{"formula": "Sc8C3OS4", "sg": "R-3m", "xc": "r²SCAN", "shear modulus of elasticity [GPa]": 98.2, "Young's modulus (Y) [GPa]": 237, "Poisson's ratio ν": 0.20, "calculated density [g/cm3]": 3.76, "hydrostatic bulk modulus [GPa]": 134, "A_U": 0.04}